First-principles data

CoRh3 (P6_3/mmc, No. 194) | r2SCAN | magnetic moment 1.0 μB per atom
CoIr6Al (P4/mmm, No. 123) | r2SCAN | magnetic moment 0.3 μB per atom
NiAs-type PtBi | r2SCAN | magnetic moment 0.0 μB per atom
In3Te2 (R-3m, No. 166) | r2SCAN+rVV10 | magnetic moment 0.0 μB per atom
Ba12Zr9Mo2O36 (P-3m1) | r2SCAN | magnetic moment 0.0 μB per atom
Mg6RhSn10SbO30 (Cm, No. 8) | HSE06 | magnetic moment 0.0 μB per atom
SiAs2Te4 (P4_2/m, No. 84) | r2SCAN+rVV10 | magnetic moment 0.0 μB per atom
NbMn6FeAs2 (P4mm, No. 99) | r2SCAN | magnetic moment 1.5 μB per atom
fcc Ir (Fm-3m) | PBEsol | magnetic moment 0.0 μB per atom
CsPdSe (P2_1/c, No. 14) | r2SCAN | magnetic moment 0.0 μB per atom
CsTiVW7Si18N36 (P-6m2) | r2SCAN | magnetic moment 0.0 μB per atom
Fe9Si12B3O40NH8 (Cm) | r2SCAN+U+rVV10 (remark: the magnetic order is undecided) | magnetic moment 0.5 μB per atom